First-principles data

Rh2SnPb3 (Fmm2) / rev-vdW-DF2 (remark: doubtful: it includes the strain energy of another functional's geometry) / enthalpy of mixing ΔH_mix from the I4/mcm end members RhSn2 and RhPb2: 7.280 meV atom⁻¹